Calculated properties

With PBEsol on HSE06 geometries, we obtain for the Mg-Mg pair (Mg_Si–Mg_Si) in 4H-silicon carbide (space group P63mc) (4H polytype, charge +1, spin 5/2, on the hexagonal site of Si and the quasi-cubic site of Si, about Cs symmetry, nucleus: Mg with 4 C at 2.08 to 2.13 Å, part of the defect, 2.08 Å from the atom with the most spin, mean of 2 alike) (remark: not a gapped ground state in this method; the isotropic part lacks core polarization) a ²⁵Mg Fermi contact term a_iso of 1.69 MHz and an anisotropic ²⁵Mg hyperfine coupling constant b (A∥ = a + 2b) of 0.34 MHz.